Relaxed structures from a DFT study of an N vacancy near the interface of pseudomorphic Al0.5Ga0.5N on GaN(0001)

They can include metastable forms and reference structures, such as a clean host or a free molecule. Learned potentials proposed many of the starting structures, and made any amorphous part.

A periodic cell (Al40Ga120N159, net moment 1 μB), relaxed in r2SCAN:
319
Lattice="12.7344 0 0 0 11.0283 0 0 0 25.6158" pbc="T T T"
N 3.179 1.752 0.621
N 0 1.834 0.725
N 6.367 1.835 0.726
N 9.547 1.831 0.684
N 1.618 4.565 0.707
N 7.945 4.581 0.696
N 11.151 4.583 0.741
N 0 7.332 0.683
N 3.185 7.343 0.725
N 6.361 7.332 0.684
N 9.551 7.344 0.732
N 1.586 10.084 0.717
N 4.778 10.084 0.672
N 7.958 10.103 0.728
N 11.14 10.1 0.682
N 4.74 4.564 0.762
Ga 1.585 0.893 1.329
Ga 4.777 0.889 1.317
Ga 11.137 0.912 1.338
Ga 9.543 3.667 1.345
Ga 1.594 6.415 1.339
Ga 7.951 6.422 1.343
Ga 3.188 9.183 1.344
Ga 6.362 9.172 1.338
Ga 12.726 9.171 1.337
Ga 7.961 0.918 1.35
Ga 3.169 3.551 1.375
Ga 0.022 3.672 1.369
Ga 6.351 3.672 1.372
Ga 4.771 6.422 1.355
Ga 11.148 6.427 1.354
Ga 9.555 9.188 1.351
N 1.581 0.917 3.283
N 4.778 0.923 3.275
N 7.954 0.94 3.305
N 11.143 0.935 3.297
N 0.08 3.706 3.326
N 6.29 3.708 3.329
N 9.548 3.689 3.305
N 7.955 6.439 3.301
N 11.146 6.439 3.308
N 1.595 6.459 3.293
N 4.777 6.47 3.303
N 3.185 9.208 3.298
N 6.366 9.202 3.297
N 9.552 9.2 3.306
N 12.73 9.194 3.296
Ga 3.177 1.907 3.803
Ga 9.55 1.85 3.938
Ga 0.009 1.856 3.929
Ga 6.353 1.858 3.931
Ga 7.933 4.605 3.941
Ga 11.168 4.602 3.937
Ga 3.184 7.377 3.935
Ga 6.373 7.367 3.941
Ga 9.55 7.357 3.935
Ga 12.733 7.359 3.94
Ga 1.591 10.116 3.93
Ga 4.772 10.122 3.933
Ga 7.957 10.124 3.931
Ga 11.144 10.122 3.934
Ga 1.723 4.638 3.977
Ga 4.653 4.648 3.983
N 3.183 1.886 5.812
N 9.551 1.849 5.894
N 6.368 1.853 5.888
N 12.731 1.852 5.886
N 1.588 4.614 5.931
N 4.784 4.618 5.937
N 7.959 4.607 5.895
N 11.144 4.606 5.892
N 0.001 7.367 5.896
N 3.184 7.371 5.895
N 6.368 7.37 5.897
N 9.551 7.362 5.893
N 1.593 10.127 5.886
N 4.773 10.129 5.888
N 7.959 10.122 5.889
N 11.142 10.122 5.891
Ga 1.602 0.947 6.494
Ga 4.763 0.948 6.495
Ga 7.957 0.931 6.524
Ga 11.144 0.931 6.524
Ga 3.185 3.695 6.537
Ga 6.372 3.687 6.533
Ga 9.552 3.688 6.524
Ga 12.731 3.687 6.529
Ga 7.958 6.446 6.529
Ga 11.143 6.445 6.528
Ga 1.593 6.457 6.539
Ga 4.775 6.46 6.542
Ga 0.001 9.208 6.525
Ga 3.183 9.209 6.526
Ga 6.366 9.21 6.525
Ga 9.55 9.201 6.524
N 1.597 0.935 8.463
N 4.768 0.935 8.46
N 7.957 0.929 8.483
N 11.143 0.929 8.48
N 3.183 3.684 8.49
N 6.369 3.685 8.491
N 9.55 3.687 8.481
N 12.732 3.685 8.488
N 1.592 6.448 8.492
N 4.774 6.449 8.496
N 7.958 6.444 8.485
N 11.142 6.443 8.486
N 0 9.203 8.481
N 3.182 9.203 8.483
N 6.366 9.204 8.481
N 9.55 9.2 8.483
Ga 0.002 1.846 9.112
Ga 3.184 1.848 9.117
Ga 6.362 1.846 9.113
Ga 9.551 1.849 9.114
Ga 1.591 4.606 9.116
Ga 4.775 4.605 9.119
Ga 7.961 4.605 9.119
Ga 11.14 4.604 9.12
Ga -0.001 7.366 9.119
Ga 3.182 7.367 9.126
Ga 6.369 7.367 9.12
Ga 9.549 7.362 9.119
Ga 1.591 10.125 9.11
Ga 4.775 10.127 9.108
Ga 7.958 10.119 9.117
Ga 11.143 10.12 9.114
N 3.185 1.845 11.071
N 6.362 1.841 11.074
N 9.552 1.846 11.07
N 12.733 1.842 11.073
N 1.593 4.603 11.073
N 4.772 4.601 11.078
N 7.961 4.603 11.074
N 11.139 4.6 11.079
N 0 7.361 11.074
N 3.18 7.36 11.082
N 6.369 7.361 11.075
N 9.547 7.357 11.078
N 1.588 10.117 11.071
N 4.777 10.12 11.066
N 7.956 10.114 11.076
N 11.143 10.117 11.07
Ga 1.592 0.926 11.705
Ga 4.772 0.924 11.716
Ga 7.959 0.926 11.703
Ga 11.14 0.924 11.713
Ga 0.001 3.682 11.703
Ga 3.181 3.681 11.714
Ga 6.367 3.682 11.703
Ga 9.548 3.681 11.716
Ga 1.588 6.439 11.716
Ga 4.776 6.441 11.705
Ga 7.957 6.438 11.717
Ga 11.143 6.44 11.706
Ga 3.184 9.201 11.703
Ga 6.363 9.197 11.714
Ga 9.551 9.197 11.704
Ga 12.732 9.197 11.714
N 1.622 0.94 13.658
N 4.743 0.903 13.682
N 7.99 0.94 13.657
N 11.111 0.903 13.68
N 0.03 3.696 13.657
N 3.151 3.66 13.681
N 6.398 3.696 13.657
N 9.519 3.66 13.682
N 1.559 6.417 13.683
N 7.927 6.418 13.683
N 4.806 6.454 13.659
N 11.173 6.454 13.659
N 3.214 9.212 13.657
N 6.335 9.175 13.681
N 9.581 9.211 13.658
N 12.703 9.175 13.681
Ga 0 1.841 14.275
Al 3.183 1.84 14.263
Ga 6.368 1.841 14.275
Al 9.55 1.84 14.263
Al 1.591 4.597 14.263
Ga 4.776 4.598 14.275
Al 7.958 4.597 14.263
Ga 11.143 4.598 14.275
Al -0.001 7.354 14.263
Ga 3.184 7.355 14.274
Al 6.367 7.354 14.263
Ga 9.551 7.355 14.276
Ga 1.592 10.112 14.276
Al 4.775 10.111 14.264
Ga 7.959 10.112 14.275
Al 11.142 10.111 14.263
N 3.149 1.817 16.159
N 9.517 1.817 16.159
N 0.028 1.853 16.234
N 6.396 1.853 16.234
N 1.558 4.574 16.159
N 4.804 4.61 16.234
N 7.925 4.574 16.159
N 11.171 4.611 16.234
N 6.333 7.331 16.159
N 12.7 7.331 16.159
N 3.212 7.367 16.233
N 9.579 7.367 16.235
N 1.62 10.124 16.234
N 4.742 10.088 16.159
N 7.988 10.125 16.234
N 11.108 10.088 16.158
Al 1.595 0.919 16.799
Ga 4.767 0.912 16.803
Al 7.963 0.919 16.799
Ga 11.133 0.912 16.804
Al 0.003 3.677 16.799
Ga 3.175 3.67 16.803
Al 6.371 3.677 16.799
Ga 9.542 3.67 16.805
Ga 1.583 6.427 16.804
Al 4.779 6.434 16.799
Ga 7.95 6.426 16.805
Al 11.146 6.433 16.8
Al 3.187 9.19 16.799
Ga 6.359 9.183 16.804
Al 9.554 9.19 16.8
Ga 12.725 9.183 16.804
N 1.625 0.933 18.693
N 7.993 0.934 18.693
N 0.033 3.692 18.693
N 6.401 3.692 18.693
N 4.809 6.447 18.694
N 11.176 6.447 18.695
N 3.217 9.203 18.692
N 9.584 9.204 18.694
N 4.743 0.894 18.763
N 11.108 0.894 18.763
N 3.15 3.652 18.763
N 9.517 3.652 18.765
N 1.558 6.408 18.764
N 7.926 6.408 18.765
N 6.335 9.164 18.763
N 12.7 9.164 18.763
Ga 0.005 1.838 19.332
Al 3.178 1.828 19.331
Ga 6.375 1.838 19.333
Al 9.545 1.83 19.334
Al 1.585 4.586 19.332
Ga 4.782 4.593 19.334
Al 7.953 4.586 19.336
Ga 11.149 4.593 19.336
Ga 3.19 7.349 19.335
Al 6.361 7.342 19.335
Al 12.729 7.342 19.334
Ga 9.557 7.35 19.336
Ga 1.597 10.105 19.33
Al 4.77 10.098 19.33
Ga 7.966 10.108 19.334
Al 11.136 10.1 19.333
N 3.147 1.806 21.223
N 9.514 1.81 21.227
N 1.554 4.564 21.225
N 7.921 4.565 21.229
N 6.329 7.319 21.228
N 12.698 7.319 21.227
N 4.739 10.075 21.22
N 11.105 10.08 21.225
N 0.027 1.849 21.293
N 6.4 1.85 21.294
N 4.805 4.603 21.295
N 11.172 4.603 21.299
N 3.214 7.357 21.298
N 9.581 7.361 21.298
N 1.621 10.114 21.29
N 7.989 10.118 21.296
Al 1.59 0.908 21.854
Ga 4.771 0.9 21.853
Al 7.963 0.913 21.866
Ga 11.132 0.905 21.865
Al 0.004 3.67 21.869
Ga 3.173 3.661 21.86
Al 6.368 3.671 21.871
Ga 9.54 3.663 21.87
Ga 1.581 6.415 21.869
Al 4.778 6.422 21.871
Ga 7.949 6.417 21.869
Al 11.145 6.425 21.87
Al 3.187 9.181 21.861
Ga 6.358 9.173 21.863
Al 9.554 9.184 21.867
Ga 12.723 9.173 21.863
N 1.615 0.92 23.744
N 4.75 0.879 23.807
N 7.994 0.93 23.761
N 11.106 0.889 23.824
N 3.147 3.634 23.819
N 9.514 3.648 23.831
N 0.039 3.688 23.767
N 6.395 3.689 23.769
N 1.558 6.393 23.831
N 4.808 6.432 23.769
N 7.924 6.4 23.829
N 11.176 6.44 23.765
N 3.218 9.197 23.755
N 6.334 9.153 23.822
N 9.585 9.2 23.762
N 12.696 9.154 23.822
Ga 0.003 1.831 24.389
Al 3.179 1.804 24.36
Ga 6.371 1.831 24.39
Al 9.546 1.827 24.402
Al 1.598 4.572 24.412
Ga 4.765 4.576 24.408
Al 7.95 4.581 24.41
Ga 11.149 4.585 24.401
Ga 3.187 7.343 24.392
Al 6.362 7.334 24.402
Ga 9.554 7.344 24.395
Al 12.731 7.335 24.401
Ga 1.593 10.095 24.383
Al 4.774 10.09 24.391
Ga 7.962 10.101 24.392
Al 11.139 10.097 24.399

A periodic cell (Al40Ga120N159, charge -2, net moment 1 μB), relaxed in r2SCAN:
319
Lattice="12.7344 0 0 0 11.0283 0 0 0 25.6158" pbc="T T T"
N 1.452 4.677 0.562
N 6.362 1.841 0.729
N 9.537 1.844 0.68
N 3.173 1.912 0.72
N 12.732 1.85 0.721
N 7.918 4.598 0.679
N 11.09 4.616 0.707
N 6.329 7.339 0.696
N 3.173 7.363 0.723
N 9.525 7.363 0.724
N 12.694 7.401 0.663
N 1.593 10.147 0.742
N 4.761 10.123 0.684
N 7.942 10.108 0.731
N 11.124 10.127 0.679
N 4.701 4.572 0.768
Ga 11.136 0.933 1.343
Ga 9.512 3.682 1.343
Ga 12.692 3.703 1.319
Ga 7.93 6.43 1.347
Ga 1.545 6.468 1.307
Ga 11.13 6.454 1.344
Ga 12.723 9.223 1.347
Ga 4.753 0.939 1.359
Ga 7.955 0.923 1.359
Ga 1.619 0.972 1.393
Ga 6.331 3.68 1.37
Ga 4.744 6.401 1.396
Ga 3.182 9.2 1.362
Ga 6.34 9.18 1.352
Ga 9.547 9.201 1.355
Ga 2.981 3.788 1.474
N 4.848 0.855 3.297
N 8.003 0.888 3.307
N 11.178 0.924 3.296
N 1.714 1.013 3.343
N 6.44 3.639 3.304
N 9.564 3.672 3.295
N 12.701 3.68 3.267
N 4.744 6.288 3.346
N 7.961 6.417 3.301
N 11.145 6.449 3.293
N 1.566 6.478 3.259
N 6.372 9.126 3.306
N 0.026 9.233 3.3
N 3.203 9.171 3.31
N 9.57 9.187 3.304
Ga 1.689 4.549 3.662
Ga 6.412 1.807 3.936
Ga 9.583 1.834 3.934
Ga 0.055 1.856 3.922
Ga 7.979 4.583 3.944
Ga 11.154 4.605 3.924
Ga 3.187 7.31 3.926
Ga 6.336 7.272 3.944
Ga 9.549 7.348 3.933
Ga 0.006 7.376 3.926
Ga 4.795 10.077 3.945
Ga 7.962 10.076 3.935
Ga 11.16 10.12 3.938
Ga 1.642 10.162 3.934
Ga 3.411 2.01 4.014
Ga 4.724 4.309 4.013
N 1.657 4.561 5.757
N 0.025 1.827 5.883
N 6.396 1.82 5.903
N 9.575 1.829 5.893
N 7.989 4.582 5.903
N 11.17 4.59 5.883
N 0.017 7.341 5.883
N 3.203 7.34 5.887
N 6.384 7.334 5.899
N 9.564 7.342 5.891
N 1.61 10.099 5.891
N 4.797 10.088 5.904
N 7.975 10.094 5.894
N 11.16 10.102 5.895
N 3.213 1.798 5.977
N 4.822 4.588 5.975
Ga 1.612 0.904 6.53
Ga 7.985 0.904 6.527
Ga 11.17 0.916 6.52
Ga 0.058 3.679 6.464
Ga 3.21 3.659 6.525
Ga 9.584 3.667 6.524
Ga 1.617 6.387 6.465
Ga 4.792 6.42 6.532
Ga 7.975 6.419 6.529
Ga 11.161 6.425 6.516
Ga 0.023 9.178 6.516
Ga 3.197 9.174 6.523
Ga 6.386 9.169 6.527
Ga 9.569 9.18 6.525
Ga 4.808 0.893 6.551
Ga 6.402 3.657 6.551
N 1.606 6.413 8.448
N 1.601 0.906 8.498
N 4.802 0.902 8.509
N 7.98 0.907 8.491
N 11.161 0.912 8.481
N 0.027 3.673 8.45
N 3.195 3.669 8.495
N 6.394 3.659 8.512
N 9.573 3.667 8.484
N 4.79 6.43 8.501
N 7.975 6.423 8.49
N 11.156 6.425 8.479
N 0.016 9.179 8.478
N 3.196 9.18 8.488
N 6.385 9.178 8.489
N 9.567 9.181 8.487
Ga 0.016 1.838 9.105
Ga 3.2 1.828 9.108
Ga 6.389 1.823 9.132
Ga 9.571 1.83 9.114
Ga 1.608 4.588 9.109
Ga 4.79 4.585 9.112
Ga 7.983 4.586 9.122
Ga 11.169 4.584 9.1
Ga 0.022 7.338 9.096
Ga 3.188 7.338 9.107
Ga 6.383 7.343 9.12
Ga 9.566 7.342 9.116
Ga 1.603 10.098 9.117
Ga 4.791 10.093 9.121
Ga 7.974 10.098 9.119
Ga 11.162 10.102 9.11
N 0.005 1.836 11.075
N 3.195 1.832 11.076
N 6.376 1.828 11.094
N 9.563 1.834 11.076
N 1.601 4.592 11.073
N 4.783 4.587 11.082
N 7.974 4.591 11.082
N 11.152 4.587 11.071
N 0.013 7.346 11.063
N 3.185 7.343 11.076
N 6.379 7.347 11.082
N 9.558 7.345 11.081
N 1.597 10.101 11.083
N 4.786 10.1 11.082
N 7.966 10.101 11.084
N 11.154 10.106 11.073
Ga 1.6 0.916 11.697
Ga 4.78 0.91 11.714
Ga 7.972 0.913 11.707
Ga 11.151 0.914 11.71
Ga 0.01 3.673 11.701
Ga 3.19 3.669 11.709
Ga 6.378 3.672 11.704
Ga 9.562 3.67 11.712
Ga 1.596 6.426 11.711
Ga 4.782 6.428 11.699
Ga 7.967 6.427 11.716
Ga 11.155 6.428 11.695
Ga 0.006 9.181 11.709
Ga 3.191 9.182 11.702
Ga 6.374 9.183 11.717
Ga 9.562 9.186 11.702
N 1.626 0.936 13.659
N 4.747 0.899 13.689
N 7.996 0.935 13.666
N 11.115 0.899 13.685
N 0.035 3.693 13.661
N 3.155 3.657 13.685
N 6.403 3.693 13.664
N 9.524 3.656 13.687
N 1.562 6.414 13.686
N 7.931 6.414 13.689
N 11.178 6.45 13.658
N 4.81 6.451 13.661
N 3.218 9.206 13.663
N 6.339 9.171 13.691
N 9.586 9.207 13.662
N 12.705 9.169 13.684
Ga 0.004 1.838 14.271
Al 3.185 1.837 14.26
Ga 6.371 1.837 14.273
Al 9.554 1.837 14.263
Al 1.594 4.594 14.261
Ga 4.779 4.595 14.271
Al 7.962 4.594 14.262
Ga 11.147 4.595 14.272
Al 0.002 7.351 14.261
Ga 3.187 7.352 14.273
Al 6.369 7.351 14.263
Ga 9.556 7.352 14.272
Ga 1.595 10.109 14.27
Al 4.777 10.108 14.263
Ga 7.963 10.108 14.276
Al 11.145 10.108 14.26
N 3.147 1.821 16.159
N 9.514 1.821 16.161
N 0.026 1.858 16.235
N 6.394 1.857 16.237
N 1.555 4.578 16.159
N 4.802 4.615 16.236
N 7.922 4.578 16.16
N 11.168 4.615 16.236
N 6.33 7.335 16.161
N 12.697 7.336 16.159
N 3.21 7.372 16.237
N 9.576 7.372 16.236
N 1.618 10.129 16.234
N 4.739 10.092 16.161
N 7.985 10.129 16.239
N 11.105 10.092 16.159
Al 1.593 0.924 16.795
Ga 4.764 0.917 16.802
Al 7.958 0.924 16.799
Ga 11.13 0.917 16.8
Al 0 3.681 16.796
Ga 3.172 3.674 16.8
Al 6.367 3.681 16.798
Ga 9.537 3.674 16.801
Ga 1.58 6.432 16.8
Al 4.776 6.438 16.797
Ga 7.946 6.431 16.802
Al 11.142 6.439 16.795
Al 3.184 9.197 16.797
Ga 6.355 9.188 16.804
Al 9.551 9.196 16.798
Ga 12.723 9.19 16.799
N 1.619 0.945 18.688
N 7.983 0.945 18.695
N 0.024 3.702 18.69
N 6.392 3.701 18.692
N 4.802 6.459 18.69
N 11.166 6.461 18.688
N 3.211 9.219 18.692
N 9.576 9.217 18.692
N 4.734 0.907 18.763
N 11.099 0.906 18.761
N 3.141 3.664 18.76
N 9.505 3.663 18.762
N 1.55 6.423 18.761
N 7.916 6.42 18.764
N 6.325 9.177 18.766
N 12.693 9.181 18.76
Ga -0.001 1.846 19.328
Al 3.17 1.842 19.331
Ga 6.364 1.849 19.338
Al 9.535 1.841 19.332
Al 1.576 4.6 19.328
Ga 4.773 4.606 19.332
Al 7.941 4.598 19.335
Ga 11.136 4.607 19.326
Ga 3.185 7.365 19.33
Al 6.351 7.355 19.336
Ga 9.546 7.363 19.333
Al 12.718 7.36 19.326
Ga 1.591 10.122 19.334
Al 4.761 10.115 19.337
Ga 7.956 10.12 19.336
Al 11.127 10.114 19.332
N 3.134 1.827 21.219
N 9.498 1.825 21.222
N 1.537 4.587 21.215
N 7.901 4.583 21.225
N 6.314 7.339 21.226
N 12.678 7.348 21.213
N 4.727 10.102 21.228
N 11.091 10.098 21.221
N 0.018 1.86 21.284
N 6.382 1.866 21.299
N 4.79 4.623 21.289
N 11.15 4.625 21.282
N 3.207 7.384 21.287
N 9.563 7.381 21.292
N 1.612 10.141 21.293
N 7.974 10.136 21.296
Al 12.713 3.685 21.846
Ga 1.567 6.45 21.846
Al 1.587 0.935 21.872
Ga 4.747 0.927 21.88
Al 7.947 0.93 21.871
Ga 11.119 0.924 21.866
Ga 3.157 3.681 21.862
Al 6.348 3.689 21.877
Ga 9.52 3.68 21.865
Al 4.763 6.44 21.874
Ga 7.931 6.437 21.871
Al 11.13 6.448 21.86
Al 3.175 9.205 21.871
Ga 6.341 9.192 21.874
Al 9.54 9.203 21.869
Ga 12.712 9.201 21.866
N 12.727 3.701 23.723
N 11.158 6.47 23.748
N 4.715 0.919 23.835
N 7.976 0.947 23.761
N 11.09 0.913 23.818
N 1.621 0.962 23.764
N 3.113 3.677 23.806
N 6.366 3.709 23.769
N 9.485 3.666 23.816
N 7.9 6.423 23.824
N 1.535 6.452 23.787
N 4.788 6.452 23.765
N 3.204 9.227 23.761
N 6.311 9.175 23.829
N 9.57 9.223 23.759
N 12.686 9.197 23.818
Al 1.538 4.625 24.34
Al 9.529 1.847 24.404
Al 3.16 1.878 24.438
Ga 6.354 1.852 24.406
Ga 12.727 1.855 24.393
Ga 4.731 4.597 24.434
Al 7.924 4.601 24.407
Ga 11.12 4.611 24.383
Ga 3.172 7.367 24.396
Al 6.334 7.351 24.418
Ga 9.534 7.365 24.395
Al 12.71 7.375 24.39
Ga 1.587 10.138 24.409
Al 4.753 10.124 24.412
Ga 7.945 10.118 24.402
Al 11.123 10.123 24.403

A periodic cell (Al40Ga120N159, charge -4, net moment 1 μB), relaxed in r2SCAN:
319
Lattice="12.7344 0 0 0 11.0283 0 0 0 25.6158" pbc="T T T"
N 1.474 4.663 0.565
N 6.363 1.84 0.723
N 9.541 1.843 0.678
N 12.733 1.845 0.716
N 3.176 1.908 0.71
N 4.765 4.601 0.699
N 7.942 4.601 0.669
N 11.105 4.612 0.705
N 3.176 7.358 0.721
N 6.345 7.354 0.687
N 9.537 7.362 0.722
N 12.711 7.386 0.67
N 1.595 10.139 0.736
N 4.762 10.126 0.685
N 7.949 10.112 0.729
N 11.131 10.122 0.678
Ga 11.14 0.93 1.348
Ga 9.525 3.683 1.346
Ga 12.715 3.699 1.327
Ga 1.562 6.434 1.333
Ga 7.936 6.431 1.344
Ga 11.14 6.447 1.348
Ga 4.742 0.95 1.371
Ga 7.953 0.927 1.362
Ga 1.623 0.97 1.394
Ga 6.345 3.687 1.358
Ga 4.758 6.403 1.385
Ga 3.184 9.195 1.365
Ga 6.342 9.188 1.354
Ga 9.55 9.201 1.357
Ga 12.73 9.21 1.351
Ga 3.063 3.809 1.511
N 4.795 0.884 3.306
N 7.982 0.892 3.307
N 11.159 0.909 3.297
N 1.669 0.966 3.332
N 6.465 3.64 3.286
N 9.557 3.669 3.294
N 12.659 3.659 3.263
N 4.76 6.319 3.33
N 1.575 6.412 3.281
N 7.961 6.425 3.296
N 11.141 6.442 3.296
N 6.364 9.146 3.304
N 0.016 9.2 3.301
N 3.193 9.158 3.311
N 9.56 9.185 3.304
Ga 1.702 4.421 3.723
Ga 0.042 1.845 3.922
Ga 6.375 1.818 3.929
Ga 9.567 1.833 3.931
Ga 4.702 4.302 3.928
Ga 7.976 4.587 3.94
Ga 11.143 4.597 3.928
Ga 0.02 7.34 3.93
Ga 3.182 7.289 3.924
Ga 6.334 7.289 3.938
Ga 9.549 7.347 3.932
Ga 1.627 10.141 3.931
Ga 4.774 10.097 3.939
Ga 7.954 10.084 3.933
Ga 11.157 10.107 3.937
Ga 3.308 2.087 4.031
N 1.623 4.577 5.833
N 0.011 1.826 5.889
N 6.383 1.821 5.899
N 9.563 1.829 5.891
N 4.804 4.591 5.944
N 7.978 4.585 5.9
N 11.155 4.589 5.888
N 0.006 7.342 5.888
N 3.193 7.34 5.89
N 6.378 7.338 5.896
N 9.557 7.343 5.891
N 1.599 10.095 5.894
N 4.789 10.088 5.901
N 7.968 10.096 5.893
N 11.151 10.101 5.894
N 3.199 1.791 6.011
Ga 1.599 0.902 6.535
Ga 4.795 0.895 6.547
Ga 7.971 0.909 6.523
Ga 11.159 0.916 6.518
Ga 0.041 3.677 6.485
Ga 3.197 3.663 6.517
Ga 6.378 3.665 6.532
Ga 9.569 3.668 6.523
Ga 1.605 6.394 6.486
Ga 4.783 6.413 6.52
Ga 7.966 6.42 6.525
Ga 11.154 6.423 6.519
Ga 0.013 9.176 6.516
Ga 3.19 9.173 6.519
Ga 6.376 9.172 6.522
Ga 9.56 9.181 6.523
N 1.588 0.904 8.507
N 4.799 0.902 8.512
N 7.972 0.908 8.489
N 11.15 0.911 8.482
N 0.011 3.669 8.471
N 3.191 3.672 8.5
N 6.384 3.662 8.502
N 9.563 3.667 8.485
N 1.599 6.424 8.47
N 4.783 6.432 8.497
N 7.968 6.424 8.488
N 11.149 6.425 8.484
N 0.006 9.18 8.481
N 3.19 9.182 8.488
N 6.379 9.18 8.486
N 9.559 9.181 8.487
Ga 0.005 1.835 9.113
Ga 3.193 1.829 9.101
Ga 6.381 1.827 9.127
Ga 9.562 1.83 9.113
Ga 1.601 4.589 9.106
Ga 4.782 4.588 9.109
Ga 7.972 4.587 9.116
Ga 11.157 4.585 9.106
Ga 0.013 7.342 9.103
Ga 3.185 7.341 9.11
Ga 6.375 7.344 9.116
Ga 9.558 7.343 9.116
Ga 1.596 10.097 9.119
Ga 4.785 10.095 9.12
Ga 7.966 10.1 9.116
Ga 11.153 10.103 9.11
N 3.19 1.833 11.076
N 6.372 1.831 11.094
N 9.557 1.835 11.078
N 12.732 1.835 11.084
N 1.595 4.593 11.076
N 4.779 4.589 11.084
N 7.967 4.593 11.081
N 11.144 4.589 11.078
N 0.005 7.349 11.072
N 3.182 7.345 11.082
N 6.374 7.349 11.081
N 9.552 7.347 11.083
N 1.592 10.1 11.087
N 4.781 10.101 11.084
N 7.96 10.103 11.084
N 11.148 10.107 11.076
Ga 1.597 0.917 11.697
Ga 4.775 0.913 11.711
Ga 7.966 0.915 11.706
Ga 11.145 0.914 11.713
Ga 0.005 3.674 11.701
Ga 3.185 3.67 11.705
Ga 6.373 3.674 11.703
Ga 9.555 3.671 11.712
Ga 1.592 6.427 11.71
Ga 4.779 6.429 11.699
Ga 7.961 6.428 11.714
Ga 11.149 6.429 11.698
Ga 0 9.183 11.711
Ga 3.187 9.184 11.704
Ga 6.369 9.184 11.716
Ga 9.557 9.187 11.701
N 1.625 0.937 13.663
N 4.745 0.9 13.691
N 7.995 0.936 13.668
N 11.112 0.9 13.691
N 0.034 3.694 13.665
N 3.153 3.657 13.688
N 6.402 3.694 13.667
N 9.521 3.657 13.691
N 1.561 6.415 13.691
N 7.929 6.414 13.693
N 4.81 6.452 13.665
N 11.177 6.451 13.663
N 3.218 9.208 13.667
N 6.338 9.171 13.694
N 9.585 9.208 13.665
N 12.703 9.171 13.691
Ga 0.004 1.839 14.271
Al 3.184 1.838 14.259
Ga 6.37 1.839 14.272
Al 9.552 1.838 14.263
Al 1.593 4.595 14.26
Ga 4.778 4.596 14.27
Al 7.96 4.595 14.262
Ga 11.146 4.596 14.272
Al 0 7.352 14.261
Ga 3.187 7.353 14.272
Al 6.368 7.352 14.262
Ga 9.555 7.353 14.272
Ga 1.595 10.11 14.27
Al 4.776 10.109 14.262
Ga 7.963 10.109 14.275
Al 11.143 10.109 14.262
N 3.147 1.821 16.159
N 9.514 1.821 16.162
N 0.027 1.858 16.239
N 6.395 1.858 16.24
N 1.555 4.579 16.16
N 4.803 4.616 16.239
N 7.923 4.579 16.162
N 11.169 4.616 16.24
N 6.331 7.336 16.162
N 12.697 7.337 16.161
N 3.211 7.373 16.24
N 9.578 7.373 16.24
N 1.619 10.13 16.238
N 4.74 10.093 16.162
N 7.987 10.13 16.242
N 11.105 10.093 16.162
Al 1.594 0.925 16.794
Ga 4.764 0.918 16.8
Al 7.96 0.925 16.798
Ga 11.131 0.917 16.8
Al 0.001 3.682 16.795
Ga 3.173 3.674 16.798
Al 6.369 3.682 16.796
Ga 9.539 3.674 16.8
Ga 1.581 6.432 16.798
Al 4.777 6.439 16.795
Ga 7.948 6.432 16.8
Al 11.143 6.44 16.795
Al 3.185 9.198 16.796
Ga 6.356 9.189 16.802
Al 9.552 9.196 16.798
Ga 12.724 9.19 16.799
N 1.623 0.946 18.688
N 7.989 0.945 18.693
N 0.029 3.703 18.689
N 6.398 3.702 18.69
N 4.807 6.461 18.688
N 11.172 6.462 18.688
N 3.215 9.221 18.69
N 9.581 9.218 18.693
N 4.738 0.907 18.762
N 11.103 0.906 18.763
N 3.145 3.664 18.76
N 9.511 3.663 18.762
N 1.553 6.423 18.76
N 7.921 6.421 18.763
N 6.329 9.179 18.765
N 12.697 9.181 18.762
Ga 0.003 1.846 19.327
Al 3.173 1.842 19.329
Ga 6.368 1.848 19.333
Al 9.539 1.841 19.332
Al 1.581 4.6 19.325
Ga 4.778 4.607 19.328
Al 7.947 4.599 19.33
Ga 11.142 4.608 19.325
Ga 3.188 7.367 19.326
Al 6.357 7.357 19.331
Ga 9.552 7.364 19.332
Al 12.722 7.359 19.326
Ga 1.595 10.122 19.333
Al 4.765 10.115 19.335
Ga 7.961 10.12 19.335
Al 11.132 10.114 19.333
N 3.139 1.827 21.214
N 9.505 1.825 21.219
N 1.543 4.587 21.21
N 7.912 4.585 21.217
N 6.323 7.343 21.218
N 12.684 7.348 21.211
N 4.731 10.102 21.224
N 11.097 10.098 21.221
N 0.024 1.86 21.283
N 6.389 1.864 21.291
N 4.799 4.625 21.283
N 11.159 4.626 21.281
N 3.21 7.387 21.28
N 9.572 7.381 21.291
N 1.617 10.141 21.292
N 7.981 10.136 21.294
Al 12.723 3.685 21.847
Ga 1.574 6.448 21.847
Al 1.593 0.936 21.873
Ga 4.752 0.928 21.878
Al 7.953 0.931 21.87
Ga 11.125 0.923 21.867
Ga 3.165 3.681 21.858
Al 6.361 3.688 21.865
Ga 9.529 3.68 21.864
Al 4.77 6.447 21.863
Ga 7.938 6.438 21.868
Al 11.138 6.448 21.862
Al 3.181 9.206 21.872
Ga 6.346 9.194 21.873
Al 9.547 9.203 21.87
Ga 12.718 9.199 21.869
N 0.006 3.699 23.72
N 6.391 3.704 23.745
N 4.798 6.47 23.743
N 11.169 6.47 23.747
N 4.722 0.92 23.828
N 7.985 0.947 23.757
N 11.097 0.909 23.816
N 1.628 0.962 23.76
N 3.129 3.679 23.795
N 9.499 3.665 23.811
N 1.545 6.448 23.783
N 7.909 6.425 23.818
N 3.211 9.229 23.757
N 6.319 9.181 23.825
N 9.578 9.222 23.757
N 12.693 9.192 23.818
Al 9.537 1.846 24.405
Ga 0.001 1.854 24.397
Al 3.168 1.882 24.441
Ga 6.359 1.853 24.405
Al 1.555 4.62 24.35
Ga 4.759 4.608 24.401
Al 7.937 4.601 24.402
Ga 11.135 4.609 24.388
Ga 3.179 7.366 24.399
Al 6.343 7.356 24.414
Ga 9.544 7.363 24.398
Al 12.723 7.368 24.4
Ga 1.594 10.137 24.412
Al 4.758 10.127 24.416
Ga 7.952 10.12 24.404
Al 11.131 10.12 24.407
